Computed values

formula; symmetry; case; method; remark; result
zinc-blende GeSi; F4̄3m; complex of Sb replacing Si and Ga replacing Si, 0 charge state in the ordered alloy; r2SCAN meta-GGA; "such values missed their lab check; one k-point can split like atoms by about 0.3 eV"; "initial-state Ge 2p core-level binding energy shift relative to the pristine crystal for an atom 1.5 Å from the defect center -0.06 eV; Ge 2p ΔBE (initial state, defective minus perfect crystal, 2-atom average at 3.1 Å from the defect center) -0.37 eV; Ge 2p ΔBE (initial state, defective minus perfect crystal, 2-atom average at 3.3 Å from the defect center) 0.34 eV; initial-state Ge 2p core-level binding energy shift relative to the pristine crystal for an atom 4.2 Å from the defect center -0.42 eV; Si 2p ΔBE (initial state, defective minus perfect crystal, 2-atom average at 4.4 Å from the defect center) -0.08 eV; initial-state Ge 2p core-level binding energy shift relative to the pristine crystal for an atom 4.4 Å from the defect center 0.33 eV"
Ge; -; interstitial Zn atom, experimental lattice constants, q = +2; r2SCAN meta-GGA; "such values missed their lab check; one k-point can split like atoms by about 0.3 eV"; "Ge 2p ΔBE (initial state, defective minus perfect crystal, 4-atom average at 2.6 Å from the defect center) 0.69 eV; Ge 2p ΔBE (initial state, defective minus perfect crystal, 6-atom average at 2.9 Å from the defect center) 0.62 eV; Ge 2p ΔBE (initial state, defective minus perfect crystal, 5-atom average at 4.7 Å from the defect center) 0.38 eV"
alpha-quartz GeO₂; P3₁21; F replacing O, in the q = -1 charge state; r2SCAN meta-GGA; such values missed their lab check; "initial-state Ge 2p core-level binding energy shift relative to the pristine crystal for an atom 1.4 Å from the defect center -0.94 eV; initial-state Ge 2p core-level binding energy shift relative to the pristine crystal for an atom 2.1 Å from the defect center -0.98 eV; initial-state O 1s core-level binding energy shift relative to the pristine crystal for an atom 2.5 Å from the defect center -1.04 eV; initial-state O 1s core-level binding energy shift relative to the pristine crystal for an atom 2.6 Å from the defect center -0.98 eV; initial-state O 1s core-level binding energy shift relative to the pristine crystal for an atom 2.8 Å from the defect center -0.82 eV; initial-state Ge 2p core-level binding energy shift relative to the pristine crystal for an atom 3.0 Å from the defect center -0.54 eV"